When Ba₄P₂IBr (space group #10) is calculated with r2SCAN+D4, the V/N is 38.9 Å³/atom.
When AgSb (space group #225) is calculated with PET-OMAD-S (machine-learned potential), the V/N is 22.6 Å³/atom.